Calculated properties

compound  symmetry  functional  E_surf [J/m^2]
Au₅Ba (202̄1) surface  P6/mmm  r²SCAN+rVV10  1.0
AsSb₃Te₆ (001) surface  P2₁/m  r²SCAN+rVV10  0.2